r2SCAN gives tetragonal TiPd4 (No. 87) an imaginary part of the dielectric constant due to interband transitions at 0.5 eV of 66, an imaginary part of the dielectric constant due to interband transitions at 0.75 eV of 52, an imaginary part of the dielectric constant due to interband transitions at 1 eV of 44, an imaginary part of the dielectric constant due to interband transitions at 1.25 eV of 37, an imaginary part of the dielectric constant due to interband transitions at 1.5 eV of 39 and an imaginary part of the dielectric constant due to interband transitions at 2 eV of 38.
r2SCAN+rVV10 gives C5H9N2O8Sm (C2221) a formation enthalpy of -1.1 eV per atom.
r2SCAN+rVV10 predicts that orthorhombic Ca3BiAs (No. 59) has a density of states effective mass for electrons of 0.61 m_e, an effective density of states in the conduction band at 300 K of 1.2e+19 cm⁻³, an energy separation to the next conduction band of 0.00 eV, an effective mass of holes of 0.54 m_e, a density of states effective mass of holes of 0.91 m_e and an effective valence band density of states (300 K) of 2.2e+19 cm⁻³.
r2SCAN gives Ti2VZnC (P4/mmm) a formation enthalpy of -0.5 eV per atom.
r2SCAN predicts that tetragonal BaLa4In5 (No. 123) has an In 5s orbital occupancy per atom of 1.3, an occupied In 5s band center relative to the Fermi level of -5.30 eV, an In 5p orbital occupancy per atom of 2.1 and an occupied In 5p band center relative to the Fermi level of -1.40 eV.
r2SCAN predicts that RhAu4Zn5 (P4/mmm) has an imaginary part of the dielectric constant due to interband transitions at 0.5 eV of 122, an imaginary part of the dielectric constant due to interband transitions at 0.75 eV of 56, an imaginary part of the dielectric constant due to interband transitions at 1 eV of 38, an imaginary part of the dielectric constant due to interband transitions at 1.25 eV of 23, an imaginary part of the dielectric constant due to interband transitions at 1.5 eV of 17 and an imaginary part of the dielectric constant due to interband transitions at 2 eV of 9.8.
r2SCAN+rVV10 predicts that monoclinic Ba2CaAl2Sb4 (No. 12) has a modulus of elasticity in shear of 22.5 GPa, an elastic modulus of 56.3 GPa, a Poisson's ratio σ of 0.25, a mass density of 4.92 g/cm³, a B of 37.2 GPa and a universal elastic anisotropy index of 0.13.
r2SCAN+rVV10 predicts that C4H18B2P2 (P21/c) has a splitting of the top two valence bands of 0.00 eV.
r2SCAN+rVV10 predicts that Sb-121 Moessbauer spectrometry of trigonal SrLaCu2Sb2 (No. 164) has a Sb isomer shift relative to InSb of 2.05 mm/s, a Sb Mössbauer quadrupole coupling constant e²qQ of 2.56 mm/s, a principal EFG component Vzz at the Sb site of -5.84 ×10²¹ V/m² and a ηQ(Sb) of 0.00.
r2SCAN gives YIrAl4 (Pmma) a bulk resistivity times mean free path along the axis where the product is largest of 38.7 ×10⁻¹⁶ Ω m².
r2SCAN+rVV10 predicts that rhombohedral Rb3U3GeSe8 (No. 166) has a Rb 4p orbital occupancy per atom of 6.0, an occupied Rb 4p band center relative to the Fermi level of -11.91 eV, a U 6d orbital occupancy per atom of 2.2, a U 5f orbital occupancy per atom of 3.0, an occupied U 5f band center relative to the Fermi level of -0.81 eV and a Ge 4s orbital occupancy per atom of 1.9.
r2SCAN predicts that Zr5Ru4Ag (P4/mmm) has a bulk resistivity times mean free path along the axis where the product is largest of 46.7 ×10⁻¹⁶ Ω m².
r2SCAN predicts that Ca3PdIn3Sn2 (P-62m) has a bare Drude plasma energy of 3.33 eV, a lowest-energy plasmon of 11.97 eV, a quasi-static Q_LSPR (−ε1/ε2) at 633 nm of 0.19, a total solar absorptance of an opaque surface of 42 %, a visible light transmittance of a 10 nm film of 22 % and a width of the energy range where the principal components of Re ε differ in sign of 0.00 eV.
r2SCAN+rVV10 gives triclinic RbSbS2 (No. 2) a Pugh's ductility index (B/G) of 1.80, a longitudinal sound velocity vL of 3.12 km s⁻¹, a shear wave velocity of 1.76 km s⁻¹, a Debye velocity of 1.96 km s⁻¹, a Debye temperature of 190 K and a κ_min of 0.39 W/(m K).
r2SCAN+rVV10 gives cubic NaLi3TiSe4 (No. 215) a density of states effective mass for electrons of 7.3 m_e, an effective density of states in the conduction band at 300 K of 4.9e+20 cm⁻³, an energy separation to the next conduction band of 0.00 eV, an effective mass of holes of 1.6 m_e, a density of states effective mass of holes of 4.1 m_e and an effective valence band density of states (300 K) of 2.1e+20 cm⁻³.
r2SCAN predicts that monoclinic GeTe2O6 (No. 15) has a hole effective mass at 5° from the c axis of 1.9 m_e, a valence-band hole effective mass at an angle of 5° to the reciprocal axis a* of 5.9 m_e and an effective mass of holes in the b direction of 6.4 m_e.